Calculated properties

Q: What does r2SCAN+rVV10 give for AgBiCaSr (space group F-43m)?
A: The mean atoms-in-molecules (AIM) basin volume for Sr is 20.2 Å³, the mean atoms-in-molecules (AIM) basin volume for Ca is 16.0 Å³, the mean atoms-in-molecules (AIM) basin volume for Ag is 34.9 Å³ and the mean atoms-in-molecules (AIM) basin volume for Bi is 47.0 Å³.

Q: What does r2SCAN+U+rVV10 give for Cl6KMnSr (space group C2/c)?
A: The mean atoms-in-molecules (AIM) basin volume for K is 21.5 Å³, the mean atoms-in-molecules (AIM) basin volume for Sr is 19.3 Å³, the mean atoms-in-molecules (AIM) basin volume for Mn is 9.5 Å³ and the mean atoms-in-molecules (AIM) basin volume for Cl is 34.4 Å³.

Q: What does r2SCAN+rVV10 give for Cl4ISb (space group P1)?
A: The mean atoms-in-molecules (AIM) basin volume for Sb is 25.1 Å³, the mean atoms-in-molecules (AIM) basin volume for I is 43.1 Å³ and the mean atoms-in-molecules (AIM) basin volume for Cl is 32.6 Å³.

Q: What does r2SCAN+rVV10 give for AsCl5Sr4 (space group C2/m)?
A: The mean atoms-in-molecules (AIM) basin volume for Sr is 19.8 Å³, the mean atoms-in-molecules (AIM) basin volume for As is 44.9 Å³ and the mean atoms-in-molecules (AIM) basin volume for Cl is 34.3 Å³.